First-principles data

According to r2SCAN meta-GGA, Li9Ca2AlNF13 (space group I4mm) has an energy of formation of -3.3 eV per atom.
According to r2SCAN meta-GGA, the (100) surface of MgVO2 (magnesium vanadium oxide) (space group Fd-3m) has an ionization potential of 1.7 eV.
At the r2SCAN+U level, AlVO(BO3) (space group Pnma) shows an energy of formation of -2.7 eV per atom.
According to r2SCAN+U, Y2AgNiO5 (yttrium silver nickel oxide) (space group P3) has a volume of 13 Å³ per atom.
According to r2SCAN meta-GGA, Nb3Co5B2 (niobium cobalt boride) (space group P4/mbm) has an energy of formation of -0.3 eV per atom.
According to r2SCAN meta-GGA, ordered Mg0.25Zn0.75S (space group C2) has a shear modulus of 44 GPa and a Young's modulus of 113 GPa.
According to r2SCAN meta-GGA, FeGa (space group P4/mmm) has a gain of a spin spiral over the lowest collinear order of 0.0 meV per magnetic atom, a twist of the spin spiral of 0 ° per nm, an angle from collinear of the spiral's nearest spins that turn of 0.00 ° and a share of a twist's cost that competing couplings take away of 20 %.
According to r2SCAN+U, CdInTiF6 (space group P1) has a volume of 19 Å³ per atom.